DFT results

| crystal | space group | case | method | result |
|---|---|---|---|---|
| ScRh3Co3P4 | Pm | -1.2% uniaxial strain along [010] | DFT (PBEsol) | density of electronic states g(E) within roughly 0.4 eV on either side of the Fermi level 0.590 states/eV per atom; energy relative to the unstrained structure 1.317 meV/atom; longitudinal stress in uniaxial tension (+) or compression (−) -2.767 GPa |
| WZrS4 | P-3m1 | - | PBE+D3(BJ) | density of electronic states g(E) within roughly 0.4 eV on either side of the Fermi level 0.155 states/eV per atom; shear modulus (VRH average) 24.83 GPa; Hill Young's modulus EH 64.36 GPa; elastic stiffness constant C11 171.2 GPa; elastic stiffness constant C12 67.74 GPa; elastic stiffness constant C13 8.55 GPa |
| Mo3ZrNb2N6 | P3m1 | - | r2SCAN+rVV10 | density of electronic states g(E) within roughly 0.4 eV on either side of the Fermi level 0.532 states/eV per atom |
| Ti3Ta2Al11 | P4mm | +1.2% uniaxial strain along [100] | DFT (PBEsol) | density of electronic states g(E) within roughly 0.4 eV on either side of the Fermi level 0.411 states/eV per atom; energy relative to the unstrained structure 1.137 meV/atom; longitudinal stress in uniaxial tension (+) or compression (−) 1.929 GPa |